When BiCuGa2Te2 [I-4m2] is calculated with DFT-HSE06, the magnetic moment per atom is 0.0 Bohr magnetons per atom.
When CdSiF6 [R-3] is calculated with r2SCAN+rVV10, the magnetic moment per atom is 0.0 Bohr magnetons per atom.
When MnFe3Si [R3m] is calculated with DFT-r2SCAN, the magnetic moment per atom is 1.9 Bohr magnetons per atom.
When AgHfBS4 [Cmcm] is calculated with DFT-r2SCAN, the magnetic moment per atom is 0.0 Bohr magnetons per atom.
When TiVO2 [R-3m] is calculated with DFT-PBE, the magnetic moment per atom is 0.3 Bohr magnetons per atom.
When CsPt2AuSe4 [Cmmm] is calculated with r2SCAN+rVV10, the magnetic moment per atom is 0.0 Bohr magnetons per atom.
When perovskite lanthanum tungsten nitride is calculated with r2SCANh, the magnetic moment per atom is 0.0 Bohr magnetons per atom.
When NaBaLuCl6 [P-31c] is calculated with DFT-PBE, the magnetic moment per atom is 0.0 Bohr magnetons per atom.
We ran r2SCAN+rVV10 on BaMn(CO3)F2 [P63/m] and found that its magnetic moment per atom is 0.0 Bohr magnetons per atom.
When Ba2FeTiO6 [R3m] is calculated with DFT-r2SCAN, the magnetic moment per atom is 0.0 Bohr magnetons per atom.
When CsTlOF2 [P4/mmm] is calculated with DFT-r2SCAN, the magnetic moment per atom is 0.0 Bohr magnetons per atom.
When L12 PdCu3 [Pm-3m] is calculated with DFT-r2SCAN, the magnetic moment per atom is 0.0 Bohr magnetons per atom.